Calculated properties

Task: estimate the rev-vdW-DF2//r2SCAN+rVV10 result for bis(cyclopentadienyl)dimethylhafnium adsorbed on bare Ru(0001) surface (1.01 nm² cell) (remark: this method missed its lab check on desorption).
Answer: molecular adsorption energy (negative if bound) -1.61 eV

Q: What does HSE06-D3(BJ)//r2SCAN+rVV10 give for MoO2Cl2 adsorbed on a full inhibitor layer of butyltrihydroxysilane (bound by Si(nBu)(OH)3 + NH2* → SiC4H11O3* + NH3; 3.4 per nm²) on amorphous Si₃N₄ with 4.3×10¹⁴ cm⁻² NH₂ and 4.3×10¹⁴ cm⁻² NH (1.16 nm² cell) (remark: not checked against measurements; one patch of a glass that a learned potential made; the slab has a lower form)?
A: The molecular adsorption energy (negative if bound) is -0.58 eV.

Q: What does r2SCAN+rVV10 give for HfCl4 adsorbed on a full inhibitor layer of tris(dimethylamino)(methyl)silane (bound by SiMe(NMe2)3 + H* → SiC5H15N2* + C2H7N; 1.4 per nm²) on amorphous SiO₂ surface with an OH density of 4.1 nm⁻² (1.45 nm² cell) (remark: not checked against measurements; one patch of a glass that a learned potential made; the slab has a lower form)?
A: The molecular adsorption energy (negative if bound) is -0.85 eV.

Task: estimate the rev-vdW-DF2//r2SCAN+rVV10 result for WCl5 adsorbed on a full inhibitor layer of acetic acid (bound by AcOH → C2H3O2* + ½ H2; 7.4 per nm²) on bare W(110) surface (1.48 nm² cell) (remark: not checked against measurements; the adsorbed precursor is ionized, so this holds only at about one per cell).
Answer: molecular adsorption energy (negative if bound) -1.11 eV

Task: estimate the rev-vdW-DF2//r2SCAN+rVV10 result for H2 adsorbed on a full inhibitor layer of ethanol (bound by EtOH → C2H5O* + ½ H2; 6.7 per nm²) on clean TiN (100) facet (1.78 nm² cell) (remark: r2SCAN+rVV10 missed its lab check on layers' densities and losses).
Answer: molecular adsorption energy (negative if bound) 0.04 eV

Task: estimate the optB88-vdW//r2SCAN+rVV10 result for tetrakis(tert-butoxo)hafnium adsorbed on a full inhibitor layer of aniline (bound by aniline → C6H6N* + ½ H2; 5.4 per nm²) on bare Cu(111) surface (1.48 nm² cell) (remark: not checked against measurements).
Answer: molecular adsorption energy (negative if bound) -1.02 eV

Q: What does HSE06-D3(BJ)//r2SCAN+rVV10 give for HfI4 adsorbed on a full inhibitor layer of aniline (bound by aniline + OH* → C6H6N* + H2O; 4.2 per nm²), less one molecule per cell, on amorphous HfO₂ surface with an OH density of 6.7 nm⁻² (1.19 nm² cell) (remark: not checked against measurements; one patch of a glass that a learned potential made)?
A: The molecular adsorption energy (negative if bound) is -1.10 eV.

Task: estimate the r2SCAN+rVV10 result for butanethiol adsorbed on bare NiSi(010) surface, indexed in Pnma with b as the shortest axis (1.13 nm² cell) (remark: not checked against measurements; the slab has a lower form).
Answer: molecular adsorption energy (negative if bound) -1.36 eV

Task: estimate the r2SCAN+rVV10 result for MoCl5 adsorbed on a full inhibitor layer of pivalic acid (bound by tBuCOOH + OH* → C5H9O2* + H2O; 3.6 per nm²) on amorphous Al₂O₃ surface with an OH density of 7.2 nm⁻² (1.11 nm² cell) (remark: not checked against measurements; one patch of a glass that a learned potential made; the slab has a lower form).
Answer: molecular adsorption energy (negative if bound) -0.43 eV

Task: estimate the r2SCAN+rVV10 result for Mo(CO)6 adsorbed on a full inhibitor layer of ethanethiol (bound by EtSH → C2H5S* + ½ H2; 5.9 per nm²), less one molecule per cell, on bare Mo(110) surface (1.54 nm² cell) (remark: not checked against measurements).
Answer: molecular adsorption energy (negative if bound) -0.35 eV

Task: estimate the HSE06-D3(BJ)//r2SCAN+rVV10 result for H2 adsorbed on a full inhibitor layer of bis(dimethylamino)dimethylsilane (bound by SiMe2(NMe2)2 + H* → SiC4H12N* + C2H7N; 2.0 per nm²) on amorphous TiO₂ surface with an OH density of 4.1 nm⁻² (1.46 nm² cell) (remark: r2SCAN+rVV10 missed its lab check on layers' densities and losses; one patch of a glass that a learned potential made).
Answer: molecular adsorption energy (negative if bound) -0.09 eV

Task: estimate the HSE06-D3(BJ)//r2SCAN+rVV10 result for methoxo(methyl)bis(methylcyclopentadienyl)hafnium adsorbed on dimerized Si(100)-(2×1) surface saturated with one H atom per dimer atom (1.18 nm² cell) (remark: not checked against measurements).
Answer: molecular adsorption energy (negative if bound) -0.84 eV